AgCdGaTe3 (space group #8) by HSE06+D3 -> theoretical bandgap 0.8 eV
Mo3Sb2O12 (space group #60) by HSE06 -> theoretical bandgap 3.8 eV
In2SeS2 (space group #8) by HSE06 -> theoretical bandgap 1.4 eV
Zn4PoSe3 (space group #121) by HSE06 -> theoretical bandgap 1.7 eV
La2ZnGeO2 (space group #194) by HSE06 -> theoretical bandgap 0.7 eV
GaAlTe2 (space group P63mc) by optB86b-vdW -> theoretical bandgap 0.6 eV
In3W4Se11 (space group #147) by HSE06 -> theoretical bandgap 1.4 eV
NaLi5Mo2Te3Se4 (space group P312) by r2SCAN+rVV10 -> theoretical bandgap 0.0 eV
Ba2BiO2(AsO4) (space group #36) by HSE06 -> theoretical bandgap 4.1 eV
roquesite (CuInS2) by DD-r2SCANH with spin-orbit coupling -> theoretical bandgap 1.1 eV; vs observed: band gap = 1.53 eV (chalcopyrite)
Li2As7Te12 (space group #8) by r2SCAN -> theoretical bandgap 0.0 eV
GeSi3 (space group P-3m1) by HSE06 -> theoretical bandgap 0.7 eV